DFT results

compound	case	theory	remark	loss of lattice thermal conductivity (LTC) at 300 K [%]	increase in thermal resistivity at 300 K [m K/kW]
3C-carborundum	Ba replacing C (Ba(C)), [defect] = 1×10²⁰ cm⁻³, q = +4, ignoring scattering from mobile carriers	PBEsol (partly with r2SCAN force constants) + T-matrix and Boltzmann transport	the same calculation in r2SCAN missed its lab check on dopants that give free carriers; the defect's scattering is probably a little low; from a small supercell, whose images affect the defect strongly	72	5.2